First-principles data

| crystal | case | method | remark | decadic logarithm of the barrier-crossing frequency per vacant site in s⁻¹ from the gas at 1 Torr and 250 °C | decadic logarithm of the barrier-crossing frequency per vacant site in s⁻¹ from the gas at 1 Torr and 600 °C |
|---|---|---|---|---|---|
| α-cristobalite SiO2(101) surface with 4.9 NH2 groups per nm² | etch step (*O)SiF3 + HCl(g) → *OH + SiClF3(g) (HCl breaking the last Si-O back bond; once the site has reacted with 2 HF), 1.63 nm² cell | transition-state theory on r2SCAN+rVV10 | this method missed its lab check on barriers; a higher saddle may lie on the way; the surface is metastable, as it has a lower form | -6.4 | -3.0 |